Calculated properties

BaPd4In6 [I-42m] by r²SCAN → average QTAIM charge of Ba 1.18 e, average QTAIM charge of Pd -0.80 e, average QTAIM charge of In 0.34 e
orthoferrite FeTbO3 by r²SCAN+U → average QTAIM charge of Tb 2.20 e, average QTAIM charge of Fe 1.89 e, average QTAIM charge of O -1.36 e
BiPt9Sc2 [P4/mmm] by r²SCAN → average QTAIM charge of Sc 1.73 e, average QTAIM charge of Pt -0.50 e, average QTAIM charge of Bi 1.03 e
Sn3Ti12Sb [Pmmm] by r²SCAN → average QTAIM charge of Ti 0.60 e, average QTAIM charge of Sn -1.80 e, average QTAIM charge of Sb -1.81 e
Hf4C2Sb [Cmcm] by r²SCAN → average QTAIM charge of Hf 1.54 e, average QTAIM charge of C -2.25 e, average QTAIM charge of Sb -1.64 e
CuTb2Ge4O12 [P-1] by r²SCAN+U → average QTAIM charge of Tb 2.27 e, average QTAIM charge of Cu 1.29 e, average QTAIM charge of Ge 2.49 e, average QTAIM charge of O -1.32 e
Au3PtBa7 [Cm] by r²SCAN → average QTAIM charge of Ba 0.97 e, average QTAIM charge of Pt -1.93 e, average QTAIM charge of Au -1.63 e
AgPd6Zr [P4/mmm] by r²SCAN → average QTAIM charge of Zr 1.84 e, average QTAIM charge of Pd -0.33 e, average QTAIM charge of Ag 0.13 e
LaMn2Ge2 [I4/mmm] by r²SCAN → average QTAIM charge of La 1.50 e, average QTAIM charge of Mn 0.44 e, average QTAIM charge of Ge -1.20 e
Co2Mn3FeP6O24 [P1] by r²SCAN+U → average QTAIM charge of Co 1.52 e, average QTAIM charge of Mn 2.09 e, average QTAIM charge of Fe 2.07 e, average QTAIM charge of P 3.90 e, average QTAIM charge of O -1.45 e
Al2Ga3Mg [Cmmm] by r²SCAN → average QTAIM charge of Mg 1.57 e, average QTAIM charge of Ga -0.79 e, average QTAIM charge of Al 0.41 e
AlMg8 [I4/mmm] by r²SCAN → average QTAIM charge of Mg 0.49 e, average QTAIM charge of Al -3.91 e
CrMg30CaO32 [P4/mmm] by r²SCAN+U → average QTAIM charge of Ca 1.47 e, average QTAIM charge of Mg 1.74 e, average QTAIM charge of Cr 1.41 e, average QTAIM charge of O -1.72 e
Hf2Pt9Cu [P4/mmm] by r²SCAN → average QTAIM charge of Hf 2.00 e, average QTAIM charge of Pt -0.49 e, average QTAIM charge of Cu 0.45 e
Cu5Pt6Ti [Cmmm] by r²SCAN → average QTAIM charge of Ti 1.68 e, average QTAIM charge of Pt -0.57 e, average QTAIM charge of Cu 0.35 e
GaZnAu2Mg [P3m1] by r²SCAN → average QTAIM charge of Mg 1.62 e, average QTAIM charge of Au -1.28 e, average QTAIM charge of Zn 0.45 e, average QTAIM charge of Ga 0.48 e